DFT results

Q: What does r²SCAN give for the thallium copper selenide TlCu₃Se₂ (#12)?
A: The energy above hull is 20 meV/atom, the cohesive energy is 3.38 eV/atom, the density is 7.78 g/cm³ and the formation energy with spin-orbit coupling is -0.221 eV/atom.

Q: What does r²SCAN give for ordered Mg₀.₉₃₇₅Zn₀.₀₆₂₅O (#123)?
A: The hole mass (in the ab plane) is 2.0 m_e.